{"compound": "ceria (CeO2)", "space_group": "Fm-3m", "system": "interstitial nitrogen (N_i)", "method": "DD-RSH-CAM", "nearest-neighbour distance d_NN of N (neighbour: O), charge +3 [Å]": 1.24, "nearest-neighbour distance d_NN of N (neighbour: O), charge +2 [Å]": 1.34, "nearest-neighbour distance d_NN of N (neighbour: O), charge +1 [Å]": 1.42, "nearest-neighbour distance d_NN of N (neighbour: O), charge -1 [Å]": 1.39, "nearest-neighbour distance d_NN of N (neighbour: O), charge -3 [Å]": 2.53}